DFT results

| formula | system | theory | remark | result |
|---|---|---|---|---|
| amorphous multicomponent oxide with In, Ga and Zn cations in a mole ratio of 1:3:2 | Ga atom (bonded to 4 O at 1.80 to 1.85 Å), melt-quench model no. 7, without defects | r²SCAN | such values missed their lab check; a learned potential made the glass | C_Q(⁷¹Ga) -9.0 MHz; quadrupole asymmetry parameter η 0.66 |
| amorphous InGaZnO4 (a-InGaZnO4) | Ga atom (bonded to 6 O; to 5 O without the defect; 2.66 Å from the defect) at interstitial H (charge -1; as a hydroxyl; nearest metals Ga at 2.2 Å, Ga at 2.5 Å, Ga at 2.7 Å, Zn at 2.8 Å and In at 3.0 Å) | LAK on r2SCAN geometries | such values missed their lab check; a learned potential made the glass; metals trap two of the electrons, and in HSE06 such forms are almost never as stable as charge +1; includes a lasting rearrangement of the glass | C_Q(⁷¹Ga) -19.8 MHz |
| amorphous Ga2O3 | Ga atom (bonded to 6 O at 1.90 to 2.10 Å), defect-free, quenched sample 3 | LAK on r2SCAN geometries | such values missed their lab check; a learned potential made the glass | C_Q(⁷¹Ga) -14.0 MHz |
| amorphous multicomponent oxide with In, Ga and Zn cations in a mole ratio of 3:1:2 | Ga atom (bonded to 4 O at 1.81 to 1.88 Å) (the higher in coupling of 2 such), melt-quench model no. 7, without defects | r2SCAN with semicore states | such values missed their lab check; a learned potential made the glass | C_Q(⁷¹Ga) 14.7 MHz |
| a-InGaO (In:Ga = 1:2) | Ga atom (bonded to 5 O at 1.88 to 1.98 Å), melt-quench model no. 2, without defects | LAK on r2SCAN geometries | such values missed their lab check; a learned potential made the glass | C_Q(⁷¹Ga) -19.1 MHz |
| amorphous multicomponent oxide with In, Ga and Zn cations in a mole ratio of 1:4:1 | Ga atom (bonded to 4 O; 3.43 Å from the defect) at an O vacancy holding one H (charge -1; as H on metal; the missing O was bonded to 1 In and 2 Ga; nearest metals Ga at 1.7 Å, In at 1.8 Å, Ga at 2.3 Å, Ga at 3.2 Å and Ga at 3.3 Å) | LAK on r2SCAN geometries | such values missed their lab check; a learned potential made the glass; metals trap two of the electrons, and in HSE06 such forms are almost never as stable as charge +1 | C_Q(⁷¹Ga) 8.8 MHz |
| amorphous multicomponent oxide with In, Ga and Zn cations in a mole ratio of 4:2:3 | Ga atom (bonded to 4 O at 1.81 to 1.86 Å), melt-quench model no. 2, without defects | r2SCAN with semicore states | such values missed their lab check; a learned potential made the glass | C_Q(⁷¹Ga) -15.1 MHz |
| amorphous In-Ga oxide (In:Ga = 1:5) | Ga atom (bonded to 4 O; 3.43 Å from the defect) at an O vacancy (charge 0; the missing O was bonded to 3 Ga; nearest metals Ga at 1.4 Å, Ga at 1.5 Å, Ga at 2.3 Å, Ga at 2.7 Å and Ga at 3.4 Å) | r²SCAN | such values missed their lab check; a learned potential made the glass; includes a lasting rearrangement of the glass | C_Q(⁷¹Ga) 17.8 MHz; quadrupole asymmetry parameter η 0.77 |
| amorphous multicomponent oxide with In, Ga and Zn cations in a mole ratio of 5:1:3 | Ga atom (bonded to 4 O; 3.69 Å from the defect) at interstitial H (charge +1; as a hydroxyl; nearest metals In at 2.6 Å, Zn at 2.6 Å, In at 2.6 Å, In at 2.6 Å and In at 2.7 Å) | r²SCAN | such values missed their lab check; a learned potential made the glass | C_Q(⁷¹Ga) -14.8 MHz; quadrupole asymmetry parameter η 0.30 |
| amorphous multicomponent oxide with In, Ga and Zn cations in a mole ratio of 2:2:1 | Ga atom (bonded to 4 O; 3.90 Å from the defect) at interstitial H (charge -1; as H on metal; nearest metals Ga at 1.7 Å, Zn at 1.8 Å, Zn at 2.7 Å, Ga at 3.0 Å and Ga at 3.1 Å) | LAK on r2SCAN geometries | such values missed their lab check; a learned potential made the glass; usually not the lowest form at this charge | C_Q(⁷¹Ga) 30.7 MHz |
| a-GaZnO (Ga:Zn = 5:1) | Ga atom (bonded to 4 O; 3.33 Å from the defect) at interstitial H (charge -1; as a hydroxyl; nearest metals Ga at 2.3 Å, Ga at 2.4 Å, Ga at 2.4 Å, Ga at 2.9 Å and Ga at 3.0 Å) | r²SCAN | such values missed their lab check; a learned potential made the glass; metals trap two of the electrons, and in HSE06 such forms are almost never as stable as charge +1 | C_Q(⁷¹Ga) 17.5 MHz; quadrupole asymmetry parameter η 0.49 |
| amorphous In-Ga-Zn oxide (In:Ga:Zn = 1:2:1) | Ga atom (bonded to 4 O at 1.83 to 1.88 Å) (the higher in coupling of 2 such), defect-free, quenched sample 4 | LAK on r2SCAN geometries | such values missed their lab check; a learned potential made the glass | C_Q(⁷¹Ga) 14.7 MHz |
| amorphous multicomponent oxide with In, Ga and Zn cations in a mole ratio of 2:1:2 | Ga atom (bonded to 4 O; 3.69 Å from the defect) at an O vacancy (charge +2; the missing O was bonded to 2 In, 1 Ga and 1 Zn; nearest metals Zn at 2.0 Å, Ga at 2.4 Å, In at 2.4 Å, In at 2.4 Å and Zn at 3.2 Å) | r²SCAN | such values missed their lab check; a learned potential made the glass; includes a lasting rearrangement of the glass | C_Q(⁷¹Ga) 10.3 MHz; quadrupole asymmetry parameter η 0.11 |
| amorphous In-Ga-Zn oxide (In:Ga:Zn = 1:1:4) | Ga atom (with a share of the trapped electrons; neighbours O at 2.01, 2.03 and 2.05 Å; nearest metal Zn at 2.62 Å; 1.45 Å from the defect) at an O vacancy (charge 0; the missing O was bonded to 1 In, 1 Ga and 1 Zn; nearest metals Ga at 1.4 Å, Zn at 1.5 Å, In at 2.8 Å, Ga at 3.3 Å and Zn at 3.5 Å) | HSE06 on r2SCAN geometries | such values missed their lab check; a learned potential made the glass | C_Q(⁷¹Ga) -21.7 MHz; quadrupole asymmetry parameter η 0.35 |
| amorphous In-Ga-Zn oxide (In:Ga:Zn = 10:1:1) | Ga atom (bonded to 5 O at 1.90 to 1.97 Å), defect-free, quenched sample 3 | r2SCAN with semicore states | such values missed their lab check; a learned potential made the glass | C_Q(⁷¹Ga) 16.0 MHz |
| amorphous multicomponent oxide with In, Ga and Zn cations in a mole ratio of 2:3:1 | Ga atom (bonded to 4 O; 3.97 Å from the defect) at an O vacancy holding two H (charge 0; as two H on metals; the missing O was bonded to 1 In and 2 Ga; nearest metals Ga at 1.8 Å, In at 2.1 Å, Ga at 2.5 Å, Zn at 3.3 Å and Ga at 3.4 Å) | HSE06 on r2SCAN geometries | such values missed their lab check; a learned potential made the glass | C_Q(⁷¹Ga) -13.2 MHz |